First-principles data

MoIr2Co [I4/mmm], neutral Co-on-Mo antisite, 32-atom cell, from the pure elements; r²SCAN; defect formation energy: 1.24 eV
WIr2In (110) surface [P4/mmm], 16.1 Å slab; r²SCAN+SOC; E_vac − EF: 4.67 eV
TiNiSi-type TiPtGe (010) surface, 3.9 Å slab; PBEsol; E_vac − EF: 4.50 eV
ZnTe (010) surface [Pmmn], 13.2 Å slab; PBEsol+D3(BJ) (remark: doubtful: it includes the strain energy of another functional's geometry); specific surface energy: 0.37 J m-2 [experiment: ZnTe (F-43m): surface energy 0.56 J/m² ((110) face, fracture energy, fracture experiments)]